We ran DFT-HSE06 on a silicon–yttrium defect pair (Si_Zr–Y_Zr) in monoclinic ZrO2 (space group P21/c) (charge 0, spin 1/2, about C1 symmetry, nucleus: Zr with 7 O at 2.03 to 2.28 Å, 4.24 Å from the atom with the most spin) (remark: a lower, rearranged state exists) and found that its quadrupolar coupling constant of ⁹¹Zr is 25.2 MHz, its ηQ is 0.44, its Voronoi atomic spin population ρ is 0.009 electrons, its spin-up minus spin-down s occupation in the atom's PAW sphere is 0.004 electrons, its atomic p spin population ρp (PAW sphere) is 0.003 electrons and its integrated d spin density inside the atomic PAW sphere is 0.003 electrons.